r2SCAN gives an O3 Sb1 Ti1(11-20) slab (R3m) (8.5 Å film) (remark: doubtful) a N(E) within ~0.2 eV of EF of 0.276 states/eV per atom and a spin polarization around the Fermi energy of 82.83 %.
PBE+D3 predicts that rock-salt calcium selenide has a mean atomic volume of 26.1 Å³/atom.
PBEsol gives Al1 Zr1 (P4/mmm) a N(E) within ~0.4 eV of EF of 0.711 states/eV per atom, an isotropically averaged Drude plasma energy of 5.376 eV, a bare in-plane plasma frequency ωp,ab of 5.658 eV, an unscreened plasma frequency along c of 4.763 eV, a direction-averaged ρλ of 9.488 10⁻¹⁶ Ω m² and a ρ0λ within the basal plane of 8.435 10⁻¹⁶ Ω m².
r2SCAN predicts that a Ge5 Si1 Ta3(001) slab (C2) (20.3 Å film) has a N(E) within ~0.2 eV of EF of 0.438 states/eV per atom.
r2SCAN predicts that a neutral Sb-on-K antisite (SbK) in K2 S7 Sb4 (C2/c) (26-atom cell) has an average outward movement of the atoms coordinating the defect site of -0.111 angstrom and a maximum host-atom displacement Δr_max of 0.600 angstrom.
MACE-MPA-0 (machine-learned potential) predicts that the (001) surface of galena (lead(II) sulfide) (11.7 Å film) has a surface energy γ of 0.14 J/m².
SevenNet-0 (machine-learned potential) gives a neutral Ga-on-In antisite (GaIn) (site 4 of 4) in Al1 Ga1 In4 N6 (P3m1) (36-atom cell, from the pure elements) a formation energy E_f of -1.13 eV.
PBE+D3(BJ) gives a two-dimensional (2D) nanosheet of S5 Se1 W3 (Cm) (2 layers) (remark: doubtful) a CBM depth below vacuum of 3.58 eV.